Simulation summary

Task: estimate the transition-state theory on r²SCAN+rVV10 result for the reaction SiH(NMe2)3 → Si(NMe2)3* + H* (SiH(NMe2)3 = tris(dimethylamino)silane) at a full inhibitor layer of aniline (bound by aniline → C6H6N* + ½ H2; 1.9 per nm²), less one molecule per cell, on Ru (0001), bare (1.57 nm² surface unit cell, gas-phase pressure of 10 Pa) (remark: not checked against measurements; an upper limit; with estimated vibrations).
Answer: log10 of the site-normalised net rate (s⁻¹) at 150 °C, parallel reactions not considered 4.3, log10 of the site-normalised net rate (s⁻¹) at 250 °C, parallel reactions not considered 4.3 and log10 of the site-normalised net rate (s⁻¹) at 350 °C, parallel reactions not considered 4.2

Task: estimate the transition-state theory on rev-vdW-DF2//r²SCAN+rVV10 result for the reaction Ru(tmm)(CO)3 → RuC7H6O3(NH2)* (in which the surface's Si-N bond parts, with what it took from the surface in brackets; Ru(tmm)(CO)3 = tricarbonyl(trimethylenemethane)ruthenium) on amorphous Si3N4, surface groups: 4.3 NH2/nm² + 4.3 NH/nm² (1.16 nm² surface unit cell, gas-phase pressure of 10 Pa) (remark: this method missed its lab check on sticking probabilities; its edge-sharing tetrahedra may be unusually reactive; one patch of a glass that a learned potential made; the product can fall back, so it assumes a further step that takes 1 s; the slab has a lower form; with estimated vibrations).
Answer: log10 of the site-normalised net rate (s⁻¹) at 150 °C, parallel reactions not considered -14.8, log10 of the site-normalised net rate (s⁻¹) at 250 °C, parallel reactions not considered -12.5, log10 of the site-normalised net rate (s⁻¹) at 350 °C, parallel reactions not considered -12.2 and log10 of the site-normalised net rate (s⁻¹) at 450 °C, parallel reactions not considered -12.6

Task: estimate the transition-state theory on HSE06-D3(BJ)//r²SCAN+rVV10 result for the reaction O-H* + TiI4 → O-TiI3* + HI on model SiOCH: methylated a-SiO2, 2.8 Si-CH3 nm⁻², 1.4 OH nm⁻² (1.45 nm² surface unit cell, gas-phase pressure of 10 Pa) (remark: r2SCAN+rVV10 missed its lab check on sticking probabilities; one patch of a glass that a learned potential made; the slab may have a lower form).
Answer: log10 of the site-normalised net rate (s⁻¹) at 150 °C, parallel reactions not considered 3.8, log10 of the site-normalised net rate (s⁻¹) at 250 °C, parallel reactions not considered 3.1, log10 of the site-normalised net rate (s⁻¹) at 350 °C, parallel reactions not considered 2.4 and log10 of the site-normalised net rate (s⁻¹) at 450 °C, parallel reactions not considered 2.0